Computed values

a free-standing (100) film of 2 cation layers cut from polar orthorhombic (Pca21) Hf0.5Zr0.5O2, polar axis c, Hf and Zr in alternate planes, with 2 × (O replaced by 2 F) on each face per 26 Å² cell | HSE06 on r2SCAN+rVV10 geometries (remark: not checked against measurements; the k-mesh can miss a band edge) | χ (bulk CBM, P⁺ surface) 4.93 eV | Eea relative to the bulk conduction-band edge (negatively polarised face) 4.88 eV
a free-standing (-101) film of 8 cation layers cut from monoclinic (P21/c) ZrO2, at -3% biaxial strain, bare | HSE06 on r2SCAN+rVV10 geometries (remark: not checked against measurements; the k-mesh can miss a band edge) | EA (bulk band edge, mean of both faces) 2.18 eV
a free-standing (001) film of 6 cation layers cut from tetragonal (P42/nmc) HfO2, indexed on a 3.6 × 3.6 × 5.2 Å cell, with 1 × (O added as a peroxide) on each face per 25 Å² cell | r2SCAN+rVV10 (remark: not checked against measurements; it may have no barrier to the lower form; only metastable; the k-mesh can miss a band edge) | bulk-referenced EA on the higher-vacuum-level side of the slab 3.13 eV | EA (bulk band edge, lower-vacuum-level surface) 3.02 eV